Q: What does r2SCAN meta-GGA give for NaPbCl3 (Pm)?
A: The volume is 34.0 Å³/atom.

Q: What does PET-OMat-S (machine-learned potential) give for ZrTi2InB (P4/mmm)?
A: The bulk modulus is 117 GPa.